Calculated properties

formula	symmetry	method	calculated Eg^dir [eV]
BaSrIn₂As₂	Pm	r²SCAN	0.887